diamond cubic Si, Co at an interstitial site, +1 charge state, spin-1, nearly tetrahedral (Td) | DD-PBE0 on HSE06 geometries | net spin on all the Co atoms 1.59 electrons | net spin on all the Si atoms 0.40 electrons